Computed values

Crystal	Symmetry	System	Functional	Remark	Transverse orbital magnetoresistance ratio averaged over three axes for field times mean free path of 100 T nm [%]	Transverse orbital magnetoresistance ratio averaged over three axes for field times mean free path of 1000 T nm [%]	Longitudinal orbital MR (three-axis average, field × mean free path = 100 T nm) [%]	Longitudinal orbital MR (three-axis average, field × mean free path = 1000 T nm) [%]
CaPtSi	Pnma, #62	after r2SCAN structural relaxation, unit cell with b < a < c	r2SCAN + SOC + Boltzmann transport with a constant mean free path	not checked against measurements	2.2	49	0.53	14
CaIr3Si7	R-3c, #167	after r2SCAN structural relaxation	LAK + Boltzmann transport with a constant mean free path	not checked against measurements	2.2	48	1.0	21
hexagonal Laves phase ScOs2	-	after r2SCAN structural relaxation	HSE06 + Boltzmann transport with a constant mean free path	not checked against measurements	1.4	39	0.62	14
Heusler LaAg2In	-	after r2SCAN structural relaxation	r2SCAN + Boltzmann transport with a constant mean free path	not checked against measurements; the lattice has imaginary phonons at 295 K in one or more functionals	1.7	66	0.59	13
Hf2SnC MAX phase	P63/mmc	r2SCAN structure	r2SCAN + Boltzmann transport with a constant mean free path	not checked against measurements	0.73	24	0.28	6.7
LiYCu2P2	P-3m1	r2SCAN structure	HSE06 + Boltzmann transport with a constant mean free path	not checked against measurements; its Fermi surface is small, so slight doping could change this greatly	3.1	170	1.2	30
Cu7Cd4As	Pnnm	r2SCAN structure, axes c < a < b	HSE06 + Boltzmann transport with a constant mean free path	not checked against measurements	5.6	120	2.6	36
Hg3Tl	Pm-3m, #221	after r2SCAN structural relaxation	r2SCAN + SOC + Boltzmann transport with a constant mean free path	not checked against measurements	1.4	28	1.0	15